{"compound": "BN(C(CH3)(NCH3))(CH3) adsorbate on the Ru(0001) slab", "method": "rev-vdW-DF2", "minimum adsorbate–surface B–Ru distance [Å]": 2.06, "minimum adsorbate–surface N–Ru distance [Å]": 2.13, "d(B–N) in the adsorbate [Å]": 1.46, "d_max(N-C) within the adsorbate [Å]": 1.46, "intramolecular C–C bond length of the adsorbed species [Å]": 1.50}